Cs2Al[B(OH)4](OH)4 [P-4], gap: G0W0 / the Bethe-Salpeter equation (on r²SCAN's bands, from G0W0's gap) / calculated first bright exciton energy (based on the G0W0 gap): 7.51 eV